{"formula": "O interstitial defect in amorphous InGaZnO4, cooling rate = 3 K/ps", "case": "at a site where it rests at charge 0 as a peroxide ion, with O bonded to Ga at 2.06 Å, In at 2.37 Å, In at 2.44 Å, and O bonded to Ga at 1.86 Å, In at 2.44 Å", "xc": "DD-PBE0", "remark": "a learned potential made the glass; not checked against measurements, and a related check on crystals missed; a single hole may be bound too weakly; one site in one model", "(2−/−) CTL below the CBM [eV]": 1.76, "(2−/−) CTL above the VBM [eV]": 1.75}